The band of the antisymmetric N-C stretch of CH3 bonded to N (mixed with the rock of CH3 bonded to N; the higher in wavenumber of 2 such; one mode per cell) at the reacting site after the step O-HfCl3* + Me2NNH2 → O-HfCl2(NHNMe2)* + HCl (earlier: HfCl4 binds at O-H and loses Cl as HCl) on α-cristobalite SiO2(101) with 4.9 single silanols per nm² (1.6 nm² cell) was studied in r²SCAN+rVV10 (remark: not checked against measurements; the product may have lower forms), where its infrared intensity per cell for polarization perpendicular to the surface equals 0.9 km/mol.